{"compound": "hexagonal Mo12P7", "space_group": "P-6, #174", "method": "DFT (r2SCAN)", "mean Bader basin volume V_Bader of Mo [Å^3]": 13.9, "mean Bader basin volume V_Bader of P [Å^3]": 14.8}
{"compound": "cubic lead (Pb)", "space_group": "Im-3m, #229", "method": "DFT (r2SCAN)", "mean Bader basin volume V_Bader of Pb [Å^3]": 31.0}
{"compound": "orthorhombic HfTi2NiCu2Al3", "space_group": "Amm2, #38", "method": "DFT (r2SCAN)", "mean Bader basin volume V_Bader of Hf [Å^3]": 14.5, "mean Bader basin volume V_Bader of Ti [Å^3]": 11.2, "mean Bader basin volume V_Bader of Ni [Å^3]": 24.7, "mean Bader basin volume V_Bader of Cu [Å^3]": 22.4, "mean Bader basin volume V_Bader of Al [Å^3]": 9.2}
{"compound": "monoclinic FeNi2", "space_group": "C2/m, #12", "method": "DFT (r2SCAN)", "mean Bader basin volume V_Bader of Fe [Å^3]": 10.4, "mean Bader basin volume V_Bader of Ni [Å^3]": 11.3}
{"compound": "triclinic Cs3NiCl5", "space_group": "P-1, #2", "method": "r²SCAN+U+rVV10", "mean Bader basin volume V_Bader of Cs [Å^3]": 37.4, "mean Bader basin volume V_Bader of Ni [Å^3]": 12.7, "mean Bader basin volume V_Bader of Cl [Å^3]": 34.5}
{"compound": "orthorhombic NbWMo4", "space_group": "Cmmm, #65", "method": "DFT (r2SCAN)", "mean Bader basin volume V_Bader of Nb [Å^3]": 14.0, "mean Bader basin volume V_Bader of W [Å^3]": 17.8, "mean Bader basin volume V_Bader of Mo [Å^3]": 16.1}
{"compound": "tetragonal YPd2Zn9", "space_group": "I4_1/amd, #141", "method": "DFT (r2SCAN)", "mean Bader basin volume V_Bader of Y [Å^3]": 16.9, "mean Bader basin volume V_Bader of Pd [Å^3]": 18.7, "mean Bader basin volume V_Bader of Zn [Å^3]": 14.6}
{"compound": "orthorhombic Y10NiSb5", "space_group": "Pmc2_1, #26", "method": "r²SCAN+rVV10", "mean Bader basin volume V_Bader of Y [Å^3]": 19.5, "mean Bader basin volume V_Bader of Ni [Å^3]": 33.7, "mean Bader basin volume V_Bader of Sb [Å^3]": 41.5}
{"compound": "CaYbC2Br", "space_group": "P-1", "method": "DFT (r2SCAN)", "mean Bader basin volume V_Bader of Ca [Å^3]": 13.6, "mean Bader basin volume V_Bader of Yb [Å^3]": 16.3, "mean Bader basin volume V_Bader of C [Å^3]": 16.3, "mean Bader basin volume V_Bader of Br [Å^3]": 35.3}
{"compound": "MgGa2S4", "space_group": "I-42m", "method": "DFT (r2SCAN)", "mean Bader basin volume V_Bader of Mg [Å^3]": 6.4, "mean Bader basin volume V_Bader of Ga [Å^3]": 12.5, "mean Bader basin volume V_Bader of S [Å^3]": 30.6}
{"compound": "orthorhombic CaYPd2Al4", "space_group": "Amm2, #38", "method": "DFT (r2SCAN)", "mean Bader basin volume V_Bader of Ca [Å^3]": 13.6, "mean Bader basin volume V_Bader of Y [Å^3]": 16.5, "mean Bader basin volume V_Bader of Pd [Å^3]": 32.3, "mean Bader basin volume V_Bader of Al [Å^3]": 15.1}
{"compound": "monoclinic K3LiPa2Se6", "space_group": "C2/m, #12", "method": "r²SCAN+rVV10", "mean Bader basin volume V_Bader of K [Å^3]": 21.4, "mean Bader basin volume V_Bader of Li [Å^3]": 4.5, "mean Bader basin volume V_Bader of Pa [Å^3]": 21.6, "mean Bader basin volume V_Bader of Se [Å^3]": 39.7}